Calculated properties

isolated neutral Lu–Ir atom pair, lowest-energy state found, ratio of the interatomic potential to the unscreened nuclear repulsion
functional: scalar-relativistic r²SCAN
remark: not checked against measurements; lacks spin-orbit coupling, which matters here
interatomic screening function at 1.1 Å separation: 0.00221
interatomic screening function at 1.2 Å separation: 0.00144
interatomic screening function at 1.3 Å separation: 0.000914
interatomic screening function at 1.4 Å separation: 0.000557
interatomic screening function at 1.5 Å separation: 0.000313
interatomic screening function at 1.6 Å separation: 0.000147

Pd_5 on bare β-Mo<sub>2</sub>N-type tetragonal W<sub>2</sub>N(001), most stable cluster geometry obtained, surface reaction not included
functional: GGA-PBEsol
remark: the same calculation in r2SCAN+rVV10 missed its lab check; the surface is metastable, as it has a lower form
cluster binding energy per atom vs. separated adatoms on the surface (positive = bound): -0.02 eV
energy to remove one atom from the cluster as an isolated adatom: 0.41 eV
energy per atom relative to the bulk metal: -0.38 eV
cluster binding energy per atom with respect to atoms in vacuum (> 0 if bound): 4.82 eV

BaPdGe3 [I4mm], r2SCAN structure
functional: LAK + Boltzmann transport with a constant mean free path
remark: not checked against measurements
orbital magnetoresistance with the field perpendicular to the current (three-axis average, field × mean free path = 100 T nm): 1.4 %
orbital magnetoresistance with the field perpendicular to the current (three-axis average, field × mean free path = 1000 T nm): 41 %
orbital LMR at B × MFP = 100 T nm (mean of three axes): 0.71 %
orbital LMR at B × MFP = 1000 T nm (mean of three axes): 15 %

amorphous In-Ga oxide (In:Ga = 1:1), O atom (bonded to 3 Ga; 3.23 Å from the defect) at an O vacancy holding one H (charge +1; as H on metal; the missing O was bonded to 2 In and 2 Ga; nearest metals In at 2.2 Å, Ga at 2.4 Å, Ga at 2.4 Å, In at 2.8 Å and Ga at 3.4 Å)
functional: HSE06 on r²SCAN geometries
remark: such values missed their lab check; a learned potential made the glass
C_Q(¹⁷O): 5.33 MHz

TiSi<sub>2</sub> (titanium disilicide) [Fddd, no. 70], Ag interstitial defect
functional: optB86b-vdW on r²SCAN geometries
remark: not checked against measurements
Ag defect formation energy (reference: elemental bulk Ag): 4.09 eV

O3 adsorbed on bare GaAs(110), coverage 0.74 per nm², reacted: split into O2 (on As and Ga) and O (on Ga), 1 O-O bond opened
functional: rev-vdW-DF2//r²SCAN+rVV10
remark: the same calculation in r2SCAN+rVV10 missed its lab check; other products may be lower
adsorption energy with surface reaction, referenced to the gas-phase molecule (exothermic negative): -4.62 eV

TiN (titanium nitride) [Fm-3m, no. 225], close-packed A-type step (square microfacet) on the N-terminated (111) surface, unreconstructed monolayer-high step on vicinal (113) with 4.3 Å wide terraces, second most favorable edge termination in PBEsol at the midpoint of the chemical potential range, 3-fold Ti as its least coordinated atom, N-deficient by 1.3 atoms per step repeat compared with bulk plus terraces
functional: GGA-PBEsol
remark: the same calculation in r2SCAN+rVV10 missed its lab check; the unreconstructed terrace may be unstable against steps
step formation energy per period at chemical potentials midway between the elemental limits: -363 meV
step formation energy β per unit length (chemical potentials halfway between the elemental limits): -121.8 meV/Å
step energy per repeat unit under Ti-rich conditions (Δμ_Ti = 0 relative to elemental Ti): -2954 meV
step energy per repeat unit under N-rich conditions (Δμ_N = 0 relative to elemental N): 2229 meV

AlN (aluminum nitride), Ga on the Al site, charge 0, atom: N with 3 Al at 1.88 to 1.89 Å and 1 Ga at 1.94 Å, 1.9 Å from the defect
functional: r²SCAN
QTAIM atomic charge of N in the ground state: -2.21 e
Bader charge difference Δq of N (defective minus pristine crystal): 0.20 e

HfO2 [P42/nmc], interstitial C
functional: r²SCAN with HSE06 band edges
remark: a lower state may be missing; a further charge may be stable
upper limit of the stable charge-state range: 4 e
minimum stable charge q<sub>min</sub>: 0.00 e

LiTaO<sub>3</sub> (lithium tantalate) [R3c, no. 161], LiNbO<sub>3</sub> prototype, [0001] compression, all other stresses zero
functional: r²SCAN
remark: past the first instability in r2SCAN
lateral strain ε<sub>lat</sub> parallel to [2-1-10] at 26% axial shortening: 6.1 %
lateral strain ε<sub>lat</sub> parallel to [2-1-10] at 28% axial shortening: 5.8 %
lateral strain ε<sub>lat</sub> parallel to [2-1-10] at 28.5% axial shortening: 5.7 %
lateral strain ε<sub>lat</sub> parallel to [2-1-10] at 29% axial shortening: 5.7 %
lateral strain ε<sub>lat</sub> parallel to [2-1-10] at 29.5% axial shortening: 5.6 %
lateral strain ε<sub>lat</sub> parallel to [2-1-10] at 30% axial shortening: 5.6 %

Al(CH<sub>3</sub>)I<sub>2</sub> adspecies on the Al termination of CuAl<sub>2</sub>(001) (theta phase)
functional: detailed balance with unit sticking on RPBE//rev-vdW-DF2
remark: the same calculation in rev-vdW-DF2 missed its lab check on binding energies
common logarithm of the desorption rate coefficient k<sub>des</sub> in s⁻¹ at 200 °C: 6.3
common logarithm of the desorption rate coefficient k<sub>des</sub> in s⁻¹ at 300 °C: 8.2
common logarithm of the desorption rate coefficient k<sub>des</sub> in s⁻¹ at 400 °C: 9.5

zinc-blende Ge<sub>0.5</sub>Si<sub>0.5</sub>, Sr on the Si site
functional: DD-RSH-CAM
closest strontium–germanium distance, charge state +1: 2.81 Å
off-centre displacement of the Sr atom at charge +1: 1.25 Å
closest strontium–germanium distance, charge state 0: 2.80 Å
off-centre displacement of the Sr atom at charge 0: 1.25 Å
closest strontium–germanium distance, charge state -1: 2.81 Å
off-centre displacement of the Sr atom at charge -1: 1.24 Å